- unsupported (0001) nanosheet of 7 cation layers taken from the wurtzite polymorph of ZnO (P6_3mc), 2×2 slab, 2 OH⁻ on the positive face and 2 H⁺ on the negative face, 1 Ca on the Zn sublattice of the middle layers per 36 Å² cell: r2SCAN+rVV10 (remark: not checked against measurements) mean effective co-ordination number of calcium 4.0, average Ca bond length 2.164 Å, average Bader charge on the calcium atoms 1.52 e, average change in the vectors between bonded atoms far from any dopant 0.02 Å